Q: What does HSE12 give for Sn2 Sr1 Te3 [P-3m1]?
A: The lowest optical phonon frequency at Γ (imaginary shown as negative) is 17.23 1/cm.

Q: What does SevenNet-l3i5 (machine-learned potential) give for Cd2 Pb1 S4 Sn1 [Pmmm]?
A: The lowest optical phonon frequency at Γ (imaginary shown as negative) is -64.15 1/cm.

Q: What does DFT (LDA) give for Co4 Nb2 Pt3 [P-3m1] (remark: doubtful)?
A: The lowest optical phonon frequency at Γ (imaginary shown as negative) is -100.8 1/cm.

Task: estimate the DFT-PBEsol result for Cu3 K2 Rb1 Sb2 [R-3m].
Answer: lowest optical phonon frequency at Γ (imaginary shown as negative) -38.36 1/cm

Task: estimate the PET-OMat-S (machine-learned potential) result for Nb3 W1 [Immm].
Answer: lowest optical phonon frequency at Γ (imaginary shown as negative) 132.4 1/cm

Q: What does EAM (force field) give for Co1 Fe8 Ni3 [P2/m]?
A: The lowest optical phonon frequency at Γ (imaginary shown as negative) is 91.78 1/cm.

Q: What does MACE-MPA-0 (machine-learned potential) give for Ba7Y3S2 [Cmmm]?
A: The lowest optical phonon frequency at Γ (imaginary shown as negative) is 10.08 1/cm.

Task: estimate the PET-OMat-S (machine-learned potential) result for Ag2 Au1 In2 [I4mm].
Answer: lowest optical phonon frequency at Γ (imaginary shown as negative) 50.81 1/cm